DFT results

* monoclinic Pb3SSe2(010) surface (space group C2/c), thickness t = 6.4 Å: PBEsol surface energy 0.61 J m-2
* barite (barium sulfate), (001) facet, thickness t = 3.6 Å: vdW-DF3-opt2 (remark: doubtful: it includes the strain energy of another functional's geometry) surface energy 0.51 J m-2